First-principles data

| compound | case | functional | remark | ΔE_seg (bulk Cu substitutional reference, negative = exothermic segregation) [eV] |
|---|---|---|---|---|
| Mn at the Σ13 (320)[001] symmetric tilt grain boundary in fcc Cu | on a Cu site at a distance of 2.7 Å from the grain boundary plane, 1 solute atom per 0.69 nm² of boundary | r2SCAN | this method missed its lab check | -0.06 |